NbPd2 in Immm (single-crystalline, specularity parameter p = 0, average over crystal orientations) was studied in PBEsol + a Boltzmann size-effect model (remark: not checked against measurements; its bulk resistivity comes from a calculation that missed its lab check), where its resistivity of a 5 nm wide square wire at 295 K equals 33.0 μΩ-cm, its resistivity of a 10 nm wide square wire at 295 K equals 22.5 μΩ-cm, its resistivity of a 20 nm wide square wire at 295 K equals 17.3 μΩ-cm and its resistivity of a 50 nm wide square wire at 295 K equals 14.3 μΩ-cm.

Within ωB97X-D3(BJ), an intermediate of the gas-phase ligand exchange Rh(hfac)(CO)2 + AlH3 → RhH(CO)2 + AlH2(hfac) (singlet, with both the old and the new bonds; hfac: hexafluoroacetylacetonate) is found to have an Al–O separation for the bond created by the reaction of 1.84 Å and an Al-O Mayer bond order (bond formed by the reaction) of 0.66.

Mo(NH3)(CO) bound to the (001) face of β-Mo2N terminated by both molybdenum and nitrogen was studied in rev-vdW-DF2 (remark: this method missed its lab check), where its E_form (ref. Mo(s), CH4(g), H2O(g), NH3(g), H2(g)) equals 1.24 eV.

The O-C pair (O(i)–C(i)) in 4H-SiC in P63mc (4H, q = 0, C1 defect symmetry) was studied in r²SCAN, where its mean C–C distance (defect C to 2 neighbours) equals 1.525 Å, its O–C bond length at the defect equals 1.476 Å and its total magnetic moment (spin contribution) equals 0 μ_B.

Within RPBE on rescaled rev-vdW-DF2 geometries, Hf substituting for one Ir atom at a depth of 3.8 Å in Ir(100) (remark: the same calculation in rev-vdW-DF2 missed its lab check on pure metals; the real surface reconstructs, unlike this one) is found to have an E_sub (Hf replacing Ir, solid Hf and Ir as references) of -2.13 eV.

Within r2SCAN on r2SCAN+rVV10 geometries, a C atom (in C2H5S, which has no bond to the surface; bonded to 3 H and C) of the adsorbed product of the step OH* + EtSH → SEt* + H2O on MgO(111) after surface hydroxylation, with 13.1 OH/nm² in bridging positions (adsorption density 1.09 nm⁻²) (remark: the product may have lower forms) is found to have a ground-state QTAIM charge of C of 0.08 e, an atoms-in-molecules (AIM) charge on C with the core vacancy present and its charge counted of -1.07 e and a Bader electrons gained by the adsorbate upon core-hole creation (overestimates the charge transfer) of 0.11.

a substitutional nitrogen impurity (N_O) in amorphous In-Ga-Zn-O of composition In:Ga:Zn = 1:1:2 (at an O site originally bonded to In at 2.04 Å, Zn at 2.07 Å, Zn at 2.10 Å, In at 2.17 Å, Fermi level at the conduction band minimum, against ½N2 and ½O2) was studied in DD-PBE0 (remark: a learned potential made the glass; not checked against measurements, and a related check on crystals missed; a single hole may be bound too weakly; one site in one model), where its defect formation energy, q = 0 equals 4.62 eV.

Within PBEsol ΔSCF on r2SCAN geometries, the H-vacancy pair (H(i)–Vac(Be)) in bromellite (BeO) (charge -1, atom: O with 1 H at 1.00 Å and 3 Be at 1.68 Å, 1.0 Å from the defect) (remark: such values missed their lab check) is found to have a binding-energy shift of the O 1s photoemission peak from its position in the defect-free material of 0.77 eV.

Within ωB97M-V//ωB97X-D3(BJ), gaseous Cr(CO)2 (name: dicarbonylchromium) (remark: spin-contaminated) is found to have a C 2p contribution to the hole orbital after ionisation without geometry relaxation of 40 %, a Cr 3d contribution to the hole orbital after ionisation without geometry relaxation of 35 %, an O 2p contribution to the hole orbital after ionisation without geometry relaxation of 22 % and a hole-orbital RMS radius (vertical ionisation) of 1.7 Å.

the gas-phase ion-pair formation e⁻ + RhCp(CO)(OH2) → Rh(CO)(OH2)⁺ + Cp⁻ + e⁻ was studied in B2GP-PLYP-D3(BJ)//ωB97X-D3(BJ) (remark: not checked against measurements; a ground state's spin is unsure), where its thermochemical threshold at 0 K equals 8.46 eV.

the gas-phase dissociative electron attachment e⁻ + ZrCl4(SMe2) → ZrCl4⁻ + Me2S was studied in r2SCAN-D4//ωB97X-D3(BJ) (remark: not checked against measurements), where its thermochemical threshold at 0 K equals -0.77 eV.

Within r2SCAN+rVV10 on rescaled rev-vdW-DF2 geometries, a substitutional Ta atom in the topmost atomic layer of the stepped Mo(321) surface (remark: the same calculation in rev-vdW-DF2 missed its lab check on pure metals) is found to have an E_sub (Ta replacing Mo, solid Ta and Mo as references) of -0.33 eV and a seg. energy (ref. like site at depth 4.0 Å, negative favors this site) of 0.21 eV.

Within PBE0-D3(BJ)//ωB97X-D3(BJ), the gas-phase dissociative electron attachment e⁻ + SnCl4(OMe2) → SnCl4⁻ + Me2O (remark: not checked against measurements) is found to have a thermochemical threshold at 0 K of -2.16 eV.

Within RPBE//r2SCAN+rVV10, the etch reaction TiO2(s) + 4 Hacac(g) → Ti(acac)4(g) + 2 H2O(g) of bulk TiO2 in P42/mnm (remark: only r2SCAN+rVV10 has a lab check's verdict) is found to have a ΔE_overall per atom removed of 1.31 eV.

Within r2SCAN+rVV10, wurtzite-structure Al0.75Sc0.25N with 8.33% of its cation sites occupied by Ga ((0001) thin film under +3% biaxial strain, one quasirandom Al32Sc12Ga4N48 supercell) is found to have a V per cation of 23.18 Å³, a c/a of 1.463, a mean internal coordinate u of 0.4053 and an average biaxial film stress σf (compressive negative) of 9.1 GPa.

Within HSE06-D3(BJ)//r2SCAN+rVV10, the etch step (*O)2Si(OH)2 + H2O(g) + H2O(g) → (*O)Si(OH)3 + *OH + H2O(g) (H2O breaking the Si-O back bond, with a second H2O as the proton's relay; once the site has reacted with 1 H2O) on amorphous SiO2 with 4.1 OH per nm² (at the Si that starts bonded to O at 1.62, O at 1.63, O at 1.63 and O at 1.64 Å, whose 1.63 Å bond breaks, 1.45 nm² cell) (remark: r2SCAN+rVV10 missed its lab check on barriers; a higher saddle may lie on the way; one patch of a glass that a learned potential made; one site of one small amorphous model; the surface is metastable, as it has a lower form) is found to have an Ea (from the adsorbed state) of 1.34 eV, an E(TS) − E(separated reactants) of -0.01 eV and a reverse barrier from the adsorbed products of 0.94 eV.

Within B2GP-PLYP-D3(BJ)//ωB97X-D3(BJ), the gas-phase dissociative ionization e⁻ + MgCp(NHMe) → Mg(NHMe) + Cp⁺ + 2 e⁻ (remark: not checked against measurements) is found to have a thermochemical threshold at 0 K of 11.75 eV.

Within r²SCAN, manganese at the coincidence interface joining Ru(0001) to β-Si3N4(0001) (energetically preferred site, 1.58 nm² of interface per solute atom, 25:3 surface cells matched at 30°, mismatch strain of 2.6% and 2.6% taken up by Si3N4) (remark: an idealized interface, with no sites tried inside the Si3N4) is found to have a minimum Mn-N distance from the solute of 2.00 Å, a minimum Mn-Ru distance from the solute of 2.62 Å, a Q_Bader(Mn solute) of 0.91 e, a local magnetic moment of the Mn solute from Hirshfeld analysis of 3.53 μ_B and a V_Voronoi of the Mn solute of 14.8 Å³.

Within r²SCAN, hcp Ru (11-21)[1-100] symmetric tilt grain boundary containing Co (1 solute atom per 0.84 nm²) (remark: not checked against measurements; the host has moments that may be an artifact) is found to have a surface segregation energy from a substitutional site in bulk Ru, solute at its most stable site on either fracture surface (negative if bound) of -0.92 eV.

YAlGe in Cmcm (r2SCAN-optimized geometry with lattice parameters a < c < b) was studied in LAK + Boltzmann transport with a constant mean free path (remark: the same calculation in r2SCAN missed its lab check; so anisotropic that a polycrystal's value can lie far from the mean), where its Hall carrier concentration nH at 295 K (from the magnitude of the mean RH) equals 1.56 ×10²² cm⁻³ and its Hall mobility per nanometre of carrier mean free path (T = 295 K) equals 1.93 cm²/Vs.

an unsupported 6-cation-layer slab model of the (11-20) surface of α-Al2O3 (corundum, R-3c) (indexed with a = 4.8 Å, b = 4.8 Å, c = 13.0 Å, coverage of 5 H2O per 36 Å² on each surface) was studied in one-shot HSE06 on r2SCAN+rVV10 orbitals and geometries (remark: not checked against measurements), where its energy with respect to the bulk α phase (corundum, R-3c) and gas-phase H2O at 0 K equals -84.9 meV per cation.

Within PBE0-D3(BJ)//ωB97X-D3(BJ), an intermediate formed when MoCl5 undergoes gas-phase ligand exchange with AlI3 to yield MoCl4I and AlClI2 (doublet, with both the old and the new bonds) (remark: not checked against measurements) is found to have a relative enthalpy at 298 K (vs. separated reactants) of -102.1 kJ/mol.

the gas-phase dissociative ionization e⁻ + BOCl2 → BCl2⁺ + O + 2 e⁻ was studied in B2GP-PLYP-D3(BJ)//ωB97X-D3(BJ) (remark: not checked against measurements), where its thermochemical threshold at 0 K equals 13.00 eV.

Within ωB97M-V//PBE0-D3(BJ), the gas-phase reaction Ru(dmap)3 + H2O → Ru(OH)(dmap)2 + Hdmap (dmap: 1-dimethylamino-2-propoxo) (remark: not checked against measurements; the saddle lies below the separated products; the reactants first form a complex; the barrier from the reactants' complex may be much higher) is found to have an enthalpy of activation at 298 K (one step, relative to separated reactants) of -16.2 kJ/mol, an activation Gibbs energy ΔG‡ at 298 K and 1 bar for a single step, with separated reactants as the zero of energy of 27 kJ/mol, an activation Gibbs energy ΔG‡ at 500 K and 1 bar for a single step, with separated reactants as the zero of energy of 59 kJ/mol and an activation Gibbs energy ΔG‡ at 700 K and 1 bar for a single step, with separated reactants as the zero of energy of 91 kJ/mol.

Within r2SCAN+rVV10, one Xe atom in Si4O5N2 in non-crystalline form (site of lowest insertion energy in one supercell, nearest atom of the unperturbed glass 2.83 Å from its center, tightest contact Xe–O 3.00 Å) (remark: not checked against measurements; a learned potential made the glass) is found to have an E(host + dissolved gas) − E(host) − E(free gas) of 0.38 eV and a zero-point correction to the dissolution energy of 0.01 eV.

Within r2SCAN+rVV10, perovskite BaTiO3 with 4 Sn for Ti in 8 formula units (one quasi-random cell, stress-free, space group Cc) (remark: not checked against measurements) is found to have a fractional contribution of oxygen to the valence band edge of 0.99, a Ti-projected weight of the conduction band edge of 0.78, an O-projected weight of the conduction band edge of 0.14 and a Sn-projected weight of the conduction band edge of 0.07.

Within RPBE, the Σ59 (7-13)[11-2] symmetric tilt grain boundary in rock-salt TiC (remark: not checked against measurements) is found to have an EGB of 2.102 J/m^2.

A metal with a share of the trapped electrons at an O vacancy holding one H (charge -1; with two electrons trapped on metals) in amorphous oxide with a metal composition of In:Ga:Zn = 4:1:1 was studied in HSE06 ΔSCF on r2SCAN geometries (remark: not checked against measurements; a learned potential made the glass; without the cell's charged background, about 0.2 eV higher per unit of positive charge; some sites may ionize in a larger cell; some sites aren't minima in HSE06; some sites include a lasting rearrangement of the glass; most sites are probably less stable than at charge +1), where its avg. ΔBE(Ga 2p) (4 Ga sites, vs. mean Ga BE of the defect-free film) equals -0.35 eV, its min. ΔBE(Ga 2p) (4 Ga sites, vs. mean Ga BE of the defect-free film) equals -0.68 eV and its maximum ΔEB(Ga 2p) over 4 Ga-occupied sites, referenced to the mean for Ga in the defect-free film equals -0.04 eV.

the gas-phase abstraction Cu(iPr-amd) + CH3 → Cu(CH3CH(CH3)NC(CH2)NCH(CH3)CH3) + CH4 (iPr-amd: N,N'-diisopropylacetamidinate) was studied in ωB97M-V//ωB97X-D3(BJ), where its Eckart tunneling correction factor for the highest transition state at 100 °C equals 9.8, its Eckart tunneling correction factor for the highest transition state at 200 °C equals 3.8, its Eckart tunneling correction factor for the highest transition state at 300 °C equals 2.4 and its Eckart tunneling correction factor for the highest transition state at 400 °C equals 1.9.

Within harmonic transition-state theory on rev-vdW-DF2, the MoBr4* + Si* -> MoBr3* + SiBr* step on the Si-terminated tetragonal MoSi2(112) slab (remark: this method missed its lab check on barriers; the surface itself rearranges; a lower path, on which other bonds change too, may exist) is found to have a log10(k_rev/s⁻¹) at 300 °C, per site at unit coverages of -8.4.

Within PBEsol + defect scattering theory, off-center H on the Si site in PtSi in Pnma (remark: not checked against measurements; the crystal distorts easily, so it may depend on the cell) is found to have an average residual resistivity per at.% over crystal directions, dilute limit of 13.8 μΩ cm per at.%, a dρ_0,a/dc (c → 0) of 12.7 μΩ cm per at.%, a specific residual resistivity along the b axis (dilute limit) of 12.8 μΩ cm per at.% and a specific residual resistivity along the c axis (dilute limit) of 15.9 μΩ cm per at.%.

Within ωB97M-V//ωB97X-D3(BJ), the gas-phase dissociation SiH3(OMe)⁺ → SiH3 + OCH3⁺ (rearranged) (remark: not checked against measurements) is found to have an energy of dissociation at 0 K of 1.77 eV.